DFT results

Compound, Case, Theory, Remark, Migration barrier E_m [eV], ΔV_m (> 0 if the migration barrier rises under compression) [Å3], Rate of change of the diffusion barrier with equibiaxial tensile strain in the (001) plane [meV/%], "Minimum strain derivative of the migration barrier over orientations, uniaxial stress along [110] (tensile strain positive) [meV/%]", "Upper limit over orientations of the slope of hopping barrier versus tensile strain, uniaxial loading along [110] [meV/%]"
sphalerite (ZnS), "Mnᵢ migration, path: the lowest for long-range travel, charge +2", r2SCAN meta-GGA, not checked against measurements, 0.82, 1.7, -7, -15, 8